{"compound": "MgCd4S2Se3", "space_group": "R3m", "system": "-4.5% uniaxial strain along [0001]", "method": "DFT-LDA", "calculated band gap [eV]": 0.75}
{"compound": "hexagonal TaB₄ (tantalum tetraboride)", "space_group": "P6₃/mmc", "method": "r2SCAN meta-GGA", "electronic density of states near the Fermi level (within about 0.2 eV) [states/eV per atom]": 0.237}
{"compound": "trigonal CaInAlGe₂", "space_group": "P3m1", "method": "DFT (PBEsol)", "lowest zone-center optical phonon frequency (negative if imaginary) [cm⁻¹]": 68.62, "phonon-limited in-plane resistivity ρab at 300 K [uOhm cm]": 41.02, "phonon-induced electrical resistivity in the c direction at 300 K [uOhm cm]": 72.70, "electron-phonon coupling constant λ": 0.235, "mean free path of electrons at 300 K [nm]": 12.50}
{"compound": "orthorhombic Cs₄PdPtH₄", "space_group": "Cmmm", "method": "DFT (PBEsol)", "remark": "doubtful", "ε(0)": 10.7}
{"compound": "orthorhombic NbNi₅", "space_group": "Cmmm", "method": "DFT (PBEsol)", "ΔHf [eV per atom]": -0.21}
{"compound": "CaMg2H6", "space_group": "P4/mmm", "system": "on the lattice of SrMg2H6", "method": "DFT (PBEsol)", "lowest zone-center optical phonon frequency (negative if imaginary) [cm⁻¹]": 117.6}
{"compound": "SrZrSe2", "space_group": "P63/mmc", "method": "DFT (PBEsol)", "ΔHf [eV per atom]": -1.53}
{"compound": "orthorhombic Cd₂ZrO₄", "space_group": "Imma", "method": "DFT (PBEsol)", "cell volume per atom [A^3/atom]": 14.1}